DFT results

near-interface V_O, SiO$_2$ on the polar faces of Al$_{0.25}$Ga$_{0.75}$N, Al$_{0.25}$Ga$_{0.75}$N(000$\bar{1}$)/a-SiO$_2$, N face, interface 2, 2.7 Å into a-SiO$_2$, site coordinated by 2 Si / HSE06 (remark: one site in one model; one charge is only metastable; includes a wider rearrangement of the stack; not converged with the cell's size; this method missed its lab check; includes rebonding) / Franck–Condon (vertical) charge transition level, +1 → +2, above the Al$_{0.25}$Ga$_{0.75}$N valence band edge 0.55 eV / ionic relaxation energy in charge state +2 after a vertical transition from charge state +1 3.80 eV / configuration coordinate displacement ΔQ for the +2/+1 transition 13.3 amu^½ Å